First-principles data

We ran r²SCAN+DMFT at 600 K with no U on the anions, paramagnetic, from the conductivity under 0.5 eV on Co3In2O8 (C2/m, No. 12) (double counting: following, bands: r2scan, kelvin: 600, wavelength: 5000) and found that its effective plasma frequency ωp from the DMFT optical spectral weight below 0.5 eV is 1.47 eV.

We ran r²SCAN+DMFT at 600 K with a fixed double counting, paramagnetic, from the conductivity under 0.5 eV on Mn4FeAl5 (P4/mmm, No. 123) and found that its effective plasma frequency ωp from the DMFT optical spectral weight below 0.5 eV is 3.91 eV.

When Mn3Fe3Ga2 (P-4m2, No. 115) (double counting: fixed, bands: r2scan, kelvin: 600, wavelength: 5000) is calculated with r²SCAN+DMFT at 600 K with a fixed double counting, paramagnetic, from the conductivity under 0.5 eV, the effective plasma frequency ωp from the DMFT optical spectral weight below 0.5 eV is 4.04 eV.

When Ti2GaN MAX phase (double counting: following, bands: r2scan, kelvin: 600, wavelength: 5000) is calculated with r²SCAN+DMFT at 600 K with no U on the anions, paramagnetic, from the conductivity under 0.5 eV, the effective plasma frequency ωp from the DMFT optical spectral weight below 0.5 eV is 3.94 eV.